Calculated properties

DFT (r2SCAN) gives titanium palladium germanide (Ti2Pd8Ge) (#71) a states at the Fermi level of 0.40 per eV per atom.